First-principles data

| formula | symmetry | case | functional | strain normal to the (0001) plane [%] |
|---|---|---|---|---|
| AlB2-type ZrB2 | - | -2.4% (0001) biaxial strain | GGA-PBE | 1.408 |
| TlScS2 (thallium scandium sulfide) | P63/mmc, hexagonal | +2% (0001) biaxial strain | GGA-PBEsol | -1.258 |
| In5Ga2PAs6 | R3m | +0.75% biaxial strain in the (0001) plane | GGA-PBEsol | -0.426 |
| GaBP2 | P3m1, trigonal | +2% (0001) biaxial strain | GGA-PBEsol | -0.508 |
| PdNi6Cu2Sn3 | P-3m1 | -4.5% biaxial strain in the (0001) plane | GGA-PBEsol | 4.457 |
| WSSe | P-6m2, hexagonal | -2% (0001) biaxial strain | PBE+D3(BJ) | 0.697 |
| Bi2SSeTe | R3m, rhombohedral | +1% (0001) biaxial strain | PBE+D3(BJ) | -1.167 |
| InAlP2 (indium aluminum phosphide) | R3m, rhombohedral | -2% (0001) biaxial strain | GGA-PBE | 1.100 |
| MgZn2O3 (magnesium zinc oxide) | P3m1, trigonal | -3% (0001) biaxial strain | GGA-PBEsol | 3.010 |
| wurtzite AlN | P63mc, hexagonal | +0.75% (0001) biaxial strain | GGA-PBEsol | -0.456 |
| LuYAl2O6 | R32 | +2% biaxial strain in the (0001) plane | GGA-PBE | -0.925 |
| Sn5SiGe6 | P31m, trigonal | +2% (0001) biaxial strain | GGA-PBE | -0.681 |
| TiTaN2 (titanium tantalum nitride) | P3m1, trigonal | +1.6% (0001) biaxial strain | r²SCAN | -1.566 |
| Zr3Ag4Ge2 (zirconium silver germanide) | P-62m, hexagonal | -2% (0001) biaxial strain | GGA-PBE | 3.049 |
| layered LiCoO2 | R-3m, rhombohedral | +3% (0001) biaxial strain | GGA-PBE | -1.742 |
| WMoS2Se2 | P-6m2, hexagonal | +2.4% (0001) biaxial strain | PBE+D3(BJ) | -0.824 |
| PtVSi (platinum vanadium silicide) | P63/mmc, hexagonal | -0.75% (0001) biaxial strain | GGA-PBEsol | 0.747 |
| TiMoN2 | P63/mmc | -2% biaxial strain in the (0001) plane | GGA-PBE | 0.823 |
| SrAl2Si2 (strontium aluminum silicide) | P-3m1, trigonal | -1.5% (0001) biaxial strain | GGA-PBE | 0.821 |
| NbWS4 | P-6m2 | -1.6% biaxial strain in the (0001) plane | rev-vdW-DF2 | 0.468 |
| MAX-phase Ti2AlN | - | -1% (0001) biaxial strain | GGA-PBEsol | 0.618 |
| Bi2Te3 (bismuth telluride) | R-3m, rhombohedral | -1.5% (0001) biaxial strain | PBE+D3(BJ) | 1.588 |
| In5PAs2Sb2 | R3m, rhombohedral | -1.5% (0001) biaxial strain | GGA-PBE | 0.868 |
| Cu2InGaO4 (copper indium gallium oxide) | P-3m1, trigonal | +2.4% (0001) biaxial strain | GGA-PBE | -1.239 |